{"compound": "Hf15O32Si", "space_group": "P1, No. 1", "method": "r²SCAN", "magnetic moment [μB/atom]": 0.00}
{"compound": "Ca4O9V2", "space_group": "P-3c1, No. 165", "method": "r²SCAN", "magnetic moment [μB/atom]": 0.00}
{"compound": "monoclinic Cu2S3Si", "method": "HSE", "magnetic moment [μB/atom]": 0.00}
{"compound": "Ce2In3Ge3", "space_group": "P1", "method": "r²SCAN", "remark": "the magnetic order is undecided", "magnetic moment [μB/atom]": 0.00}
{"compound": "Al2VZn", "space_group": "P4/mmm, No. 123", "method": "r²SCAN", "magnetic moment [μB/atom]": 0.00}
{"compound": "AsCdK", "space_group": "P4/nmm, No. 129", "method": "r2SCAN+rVV10", "magnetic moment [μB/atom]": 0.00}
{"compound": "NaSn3", "space_group": "Pm-3m, No. 221", "method": "r²SCAN", "magnetic moment [μB/atom]": 0.00}
{"compound": "TaNiGe", "space_group": "Pnma", "method": "r²SCAN", "magnetic moment [μB/atom]": 0.00}